Computed values

r2SCAN molecular dynamics run on Si₃N₄ (amorphous, with F and NH, rearranged), one impact of a neutral 5 eV H atom, normal incidence, impact parameter 1.77 Å to H (0.7 Å above the top) and 1.30 Å to N (at the top), slab at 0 K (remark: not checked against measurements; one trajectory, not a mean; a learned potential made the glass) finished: number of ruptured substrate bonds in the final configuration = 0.00
r2SCAN run on anatase-phase TiO₂ (space group I41/amd) with 1.56% of the Ti atoms replaced by Ta (4.6×10²⁰ cm⁻³), periodic dopants in charge state q = 0, undoped lattice parameters from r2SCAN, w/o SOC (remark: the same calculation in HSE06 missed its lab check) finished: optical effective mass of the undoped host in the rigid-band approximation at the same electron concentration = 0.771 m₀, bare plasma frequency ωp of the pristine host under rigid-band n-type doping to the same carrier density = 0.904 eV
ωB97X-D3(BJ) run on gas-phase formation of BH₂CH₃ and CH₄ from BH(CH₃)₂ and H₂ by protonolysis finished: ΔS_rxn at 298 K and 1 bar = 14.3 J/(mol K), ΔZPVE from reactants to products = 15.2 kJ mol⁻¹
RPBE//rev-vdW-DF2 run on the reaction SiH2I2* → SiHI2* + H* on Si-terminated tetragonal MoSi2(112) precovered with 1.8 C6H6 per nm², 1.65 nm² cell (remark: the reactant is unbound in this method, so this means little) finished: activation barrier relative to the adsorbed reactant = 0.38 eV